Q: What does r²SCAN+rVV10 give for a RuAl(110)/FE-Hf0.5Zr0.5O2(001) (Pca2_1)/RuAl(110) junction at zero bias (short circuit) (8 cation planes thick, ordered alloy, CsCl-type RuAl strained to fit the film, abrupt single-domain model, polarization counted from cubic fluorite, with 1/2 F added for each outermost cation at its top interface, polarized away from the top interface) (remark: not checked against measurements; includes any change in the interface's reconstruction)?
A: The energy change from the stoichiometric interface (relative to F2 at 0 K, uncorrected) is -3.85 eV per F added.

Q: What does r²SCAN+rVV10 give for the clean NiAl(110) surface with an adsorbed Ta_2 cluster (lowest form found, unreacted with the surface) (remark: this method missed its lab check)?
A: The island binding energy per atom with respect to well-separated adatoms (> 0 if bound) is 0.40 eV, the E_(N−1) + E_1 − E_N (adsorbed clusters and isolated adatom) is 0.79 eV, the E_f/atom, referenced to the bulk metal is 2.61 eV and the average binding energy per atom of the supported cluster, free-atom reference (positive = bound) is 5.70 eV.

Task: estimate the HSE06 result for a zinc substitutional on germanium in rutile GeO2 (P42/mnm, no. 136) (charge +1, spin 3/2, about C2h symmetry, nucleus: O with 3 Ge at 1.87 to 1.92 Å, 2.54 Å from the atom with the most spin, mean of 4 alike).
Answer: a_iso(¹⁷O) -1.12 MHz, electron–nuclear dipolar coupling constant T for ¹⁷O (A∥ = A_iso + 2T) -2.16 MHz, ¹⁷O quadrupolar coupling constant C_Q 7.45 MHz, EFG asymmetry parameter η 0.05, integrated spin magnetization in the atom's Voronoi volume 0.032 electrons and integrated s spin density inside the atomic PAW sphere 0.001 electrons

Q: What does r²SCAN-D4//ωB97X-D3(BJ) give for the reactant complex of the gas-phase abstraction Cu(hfac)(cod) + OH → Cu(cyclo[CH2CH2CHCHCH2CHCHCH])(hfac) + H2O (doublet; cod: 1,5-cyclooctadiene, hfac: hexafluoroacetylacetonate) (remark: not checked against measurements)?
A: The enthalpy relative to the separated reactants at 298 K is -135.5 kJ mol⁻¹.